Simulation summary

We ran optB88-vdW//r²SCAN+rVV10 on the reaction O-H* + Ru(EtCp)2 → O-Ru(EtCp)* + EtCpH (Ru(EtCp)2 = bis(ethylcyclopentadienyl)ruthenium) at a full inhibitor layer of (dimethylamino)dimethyl(3,3,3-trifluoropropyl)silane (bound by SiMe2(C2H4CF3)(NMe2) + H* → SiC5H10F3* + C2H7N; 0.7 per nm²) on methyl-functionalized amorphous SiO2 (model of SiOCH) with 2.8 Si-CH3/nm² and 1.4 OH/nm² (supercell area of 1.45 nm²) (remark: not checked against measurements; includes a rearrangement of the surface; one patch of a glass that a learned potential made; the slab may have a lower form) and found that its reaction energy (from the separated reactants to the adsorbed products) is 0.58 eV and its reaction energy (from the separated reactants to the separated products) is 2.13 eV.
We ran LAK with a full core hole on r²SCAN geometries on an O atom (neighbours Zn at 1.92 Å (which has 4 O), Zn at 2.11 Å (5 O), In at 2.12 Å (6 O), In at 2.16 Å (6 O)) in low-density a-InGaZnO4 (ρ = 5.24 g/cm³) (melt-quench model no. 2, without defects, 1 eV smearing, energy calibration from the experimental ZnO peak position) (remark: such values missed their lab check; a learned potential made the glass) and found that its onset of the O K-edge absorption (where the cross-section reaches 0.25 Mb) is 531.74 eV, its centroid of the O K-edge absorption (over 528 to 548 eV) is 538.65 eV, its peak energy of the O K-edge absorption (1st of 4 peaks) is 534.5 eV, its peak energy of the O K-edge absorption (2nd of 4 peaks) is 538.7 eV, its peak energy of the O K-edge absorption (3rd of 4 peaks) is 541.5 eV and its peak energy of the O K-edge absorption (4th of 4 peaks) is 546.3 eV.
We ran scalar-relativistic MP2 on an isolated neutral Al–Kr atom pair (pair energy minus the sum of the isolated-atom energies, lowest state found) (remark: not checked against measurements) and found that its interaction energy (3.25 Å apart) is 0.025 eV.
When SiH2OH(a) → SiH2(a) + OH(a) at the Si-terminated WSi2(112) surface, tetragonal polymorph is calculated with r²SCAN+rVV10//rev-vdW-DF2 (remark: not checked against measurements), the reaction energy (each species adsorbed separately) is -0.41 eV.
When an isolated neutral Li–Ba atom pair (lowest state found, φ defined by V(r) = (Z_1Z_2e²/4πε_0r)φ(r)) is calculated with scalar-relativistic r²SCAN (remark: not checked against measurements), the screening function (0.35 Å apart) is 0.140, the screening function (0.4 Å apart) is 0.116, the screening function (0.45 Å apart) is 0.0983, the screening function (0.5 Å apart) is 0.0835, the screening function (0.6 Å apart) is 0.0603 and the screening function (0.7 Å apart) is 0.0438.
When F atom elimination from TiF2(OH)2 upon gas-phase electron capture to leave the TiF(OH)2⁻ anion is calculated with ωB97M-V//ωB97X-D3(BJ) (remark: not checked against measurements), the thermochemical threshold energy at 0 K is 5.20 eV.
We ran LAK + Landauer transport on Cu at the (11-21)[1-100] symmetric tilt grain boundary in hcp Ru (substituting for Ru, 1.19 solute atoms per nm²) (remark: the same calculation in r2SCAN missed its lab check on pure metals' clean boundaries; may not be converged) and found that its specific resistance added to the clean boundary's is 0.065 fΩ m², its specific resistance is 0.462 fΩ m², its mean electron reflection probability is 42.0 % and its Landauer conductance per area is 0.9092 ×10¹⁵ S/m².
When an O atom (bonded to 2 In and 2 Ga at 1.90 to 2.39 Å) in a-InGaO (In:Ga = 1:1) (undefected host, quenched structure no. 2) is calculated with r²SCAN with semicore states (remark: such values missed their lab check; a learned potential made the glass), the quadrupole coupling C_Q of ¹⁷O is 3.46 MHz.
When C atoms randomly occupying interstitial sites in W [Im-3m, cubic] (12.0 for every 100 atomic sites of the perfect crystal) is calculated with PBEsol, the typical distance from C to the nearest C is 3.61 Å, the typical distance from C to the nearest W is 1.97 Å and the typical distance from W to the nearest W is 2.64 Å.
When an isolated pair of neutral N and Ir atoms (lowest electronic state found, relative to the separate atoms) is calculated with scalar-relativistic LDA (remark: not checked against measurements; lacks spin-orbit coupling, which matters here), the interaction energy (0.8 Å apart) is 131.4 eV, the interaction energy (0.9 Å apart) is 70.47 eV, the interaction energy (1 Å apart) is 35.79 eV, the interaction energy (1.1 Å apart) is 15.61 eV, the interaction energy (1.2 Å apart) is 3.836 eV and the interaction energy (1.3 Å apart) is -2.821 eV.
We ran r²SCAN+rVV10 on HfO2 in the tetragonal P42/nmc structure with Gd replacing 6.25% of the cations and F replacing 3.12% of the anions (cell and ions relaxed to zero stress, single Hf30Gd2O62F2 SQS cell) (remark: this method missed its lab check; the tetragonal cell is distorted, and is tetragonal only on average) and found that its mean static permittivity (at fixed strain) is 48.2, its lowest principal static permittivity (at fixed strain) is 19.0, its middle principal static permittivity (at fixed strain) is 50.3 and its highest principal static permittivity (at fixed strain) is 75.2.
When lanthanum-doped wurtzite AlN (25% of cation sites) with dopants only in alternate basal planes (unstrained Al36La12N48 supercell) is calculated with r²SCAN+rVV10 (remark: not checked against measurements), the lattice constant a is 3.306 Å and the lattice constant c is 5.388 Å.
When gaseous HfCl2(NEt2) (name: dichloro(diethylamido)hafnium) is calculated with binary-encounter-Bethe (BEB) theory on Hartree-Fock orbitals with an ωB97M-V threshold (remark: not checked against measurements; Hartree-Fock's electronic state may differ from DFT's), the electron-impact ionization rate coefficient (Maxwellian electrons, kT = 2 eV) is 8.5e-16 m³/s, the electron-impact ionization rate coefficient (Maxwellian electrons, kT = 3 eV) is 5.3e-15 m³/s, the electron-impact ionization rate coefficient (Maxwellian electrons, kT = 5 eV) is 3.1e-14 m³/s and the electron-impact ionization rate coefficient (Maxwellian electrons, kT = 10 eV) is 1.6e-13 m³/s.
We ran r²SCAN+rVV10 on SiF4/NiAl(110), clean surface (associative (non-dissociative) adsorption at 1.08 nm⁻²) (remark: partly dissociated, with a bond stretched by over 18%) and found that its shortest bond from adsorbate Si to surface Ni is 2.20 Å, its shortest bond from adsorbate F to surface Al is 1.82 Å and its largest change in Si-F bond length on adsorption is 0.371 Å.
We ran ωB97X-D3(BJ) on the gas-phase abstraction HfF4 + CH3 → HfF3 + CH3F and found that its Hirshfeld charge on the Hf in the first product is 0.85 e, its C-F distance (new bond in the second product) is 1.39 Å, its C-F Mayer bond order (new bond in the second product) is 0.86 and its Hirshfeld charge on the C in the second product is -0.01 e.
We ran r²SCAN + Boltzmann transport with a constant mean free path on Hf3Al3C5 [P63/mmc] (r2SCAN structure) (remark: this method missed its lab check; so anisotropic that a polycrystal's value can lie far from the mean; numerically unsure, as it hardly conducts in one direction) and found that its apparent carrier density from the size of the mean Hall coefficient at 295 K is 1.26 ×10²² cm⁻³.